| Formula | Space group | Case | Functional | Remark | CQ(⁷⁵As) [MHz] |
|---|---|---|---|---|---|
| zinc-blende GaAs | F-43m | Ir on Ga's site, charge +1, spin 1/2, about C3v symmetry, nucleus: As with 1 Ir at 2.40 Å and 3 Ga at 2.48 Å, 2.4 Å from the atom with the most spin | r²SCAN on HSE06 geometries | sensitive to the k-mesh; rough, as it's sensitive to the k-mesh | -20.4 |